Computed values

delafossite copper(I) aluminate (space group R-3m) by r²SCAN, from the elastic constants -> longitudinal sound velocity v_l (polycrystalline average) 7.72 km s⁻¹, polycrystalline shear wave velocity v_s 4.15 km s⁻¹, θ_D from the elastic constants C_ij 621 K
CsTl3Sn4S6 (space group P21) by r²SCAN+rVV10, from the elastic constants -> longitudinal sound velocity v_l (polycrystalline average) 2.18 km s⁻¹, polycrystalline shear wave velocity v_s 1.07 km s⁻¹, θ_D from the elastic constants C_ij 108 K
CuBe2CoO4 (space group R-3m) by r²SCAN+U, from the elastic constants -> longitudinal sound velocity v_l (polycrystalline average) 8.32 km s⁻¹, polycrystalline shear wave velocity v_s 4.55 km s⁻¹, θ_D from the elastic constants C_ij 735 K
Sn4O7 (space group P2/m) by r²SCAN, from the elastic constants -> longitudinal sound velocity v_l (polycrystalline average) 5.47 km s⁻¹, polycrystalline shear wave velocity v_s 3.10 km s⁻¹, θ_D from the elastic constants C_ij 423 K
Zn2InPSe2 (space group P3m1) by r²SCAN+rVV10, from the elastic constants -> longitudinal sound velocity v_l (polycrystalline average) 4.59 km s⁻¹, polycrystalline shear wave velocity v_s 2.43 km s⁻¹, θ_D from the elastic constants C_ij 279 K
nickel dioxide (NiO2) (space group Fd-3m) by r²SCAN+U, from the elastic constants -> longitudinal sound velocity v_l (polycrystalline average) 6.62 km s⁻¹, polycrystalline shear wave velocity v_s 3.81 km s⁻¹, θ_D from the elastic constants C_ij 581 K
Cs5RbIn2Bi2As2 (space group C2/m) by r²SCAN+rVV10, from the elastic constants -> longitudinal sound velocity v_l (polycrystalline average) 2.10 km s⁻¹, polycrystalline shear wave velocity v_s 1.13 km s⁻¹, θ_D from the elastic constants C_ij 106 K
Pt6AsS11 (space group P2/m) by r²SCAN, from the elastic constants -> longitudinal sound velocity v_l (polycrystalline average) 3.48 km s⁻¹, polycrystalline shear wave velocity v_s 1.96 km s⁻¹, θ_D from the elastic constants C_ij 210 K
Ca2CuZnAl2Sb2O12 (space group P42/n) by r²SCAN, from the elastic constants -> longitudinal sound velocity v_l (polycrystalline average) 7.88 km s⁻¹, polycrystalline shear wave velocity v_s 4.61 km s⁻¹, θ_D from the elastic constants C_ij 697 K
tungsten sulfoselenide (WSeS) (space group P-3m1) by r²SCAN+D4, from the elastic constants -> longitudinal sound velocity v_l (polycrystalline average) 3.32 km s⁻¹, polycrystalline shear wave velocity v_s 1.91 km s⁻¹, θ_D from the elastic constants C_ij 173 K
Lu2CrTh3O12 (space group Cmmm) by r²SCAN, from the elastic constants -> longitudinal sound velocity v_l (polycrystalline average) 5.36 km s⁻¹, polycrystalline shear wave velocity v_s 2.58 km s⁻¹, θ_D from the elastic constants C_ij 352 K
RaSiO3 (space group P-1) by r²SCAN, from the elastic constants -> longitudinal sound velocity v_l (polycrystalline average) 3.96 km s⁻¹, polycrystalline shear wave velocity v_s 1.92 km s⁻¹, θ_D from the elastic constants C_ij 243 K
CuAu2O4 (space group I41/a) by r²SCAN+U, from the elastic constants -> longitudinal sound velocity v_l (polycrystalline average) 3.21 km s⁻¹, polycrystalline shear wave velocity v_s 1.69 km s⁻¹, θ_D from the elastic constants C_ij 199 K
CuPd3O4 (space group Pmna) by r²SCAN+rVV10, from the elastic constants -> longitudinal sound velocity v_l (polycrystalline average) 5.49 km s⁻¹, polycrystalline shear wave velocity v_s 2.24 km s⁻¹, θ_D from the elastic constants C_ij 315 K
MgAl38SiSb40 (space group P-42m) by r²SCAN+rVV10, from the elastic constants -> longitudinal sound velocity v_l (polycrystalline average) 4.66 km s⁻¹, polycrystalline shear wave velocity v_s 2.53 km s⁻¹, θ_D from the elastic constants C_ij 271 K
Cs7Cu7O12(O2)2 (space group C2/m) by r²SCAN+U, from the elastic constants -> longitudinal sound velocity v_l (polycrystalline average) 2.64 km s⁻¹, polycrystalline shear wave velocity v_s 1.32 km s⁻¹, θ_D from the elastic constants C_ij 142 K